Simulation summary

low-density a-InGaZnO₄ (ρ = 5.53 g/cm³), O atom (bonded to 2 In and 1 Zn; 2.62 Å from the defect) at an O vacancy (charge +2; the missing O was bonded to 1 In and 2 Ga; nearest metals In at 2.1 Å, Ga at 2.6 Å, Ga at 2.6 Å, In at 3.3 Å and Zn at 3.4 Å) / HSE06 on r2SCAN geometries (remark: such values missed their lab check; a learned potential made the glass; the sign means little, as η is near 1) / ¹⁷O NMR quadrupolar coupling parameter C_Q -4.63 MHz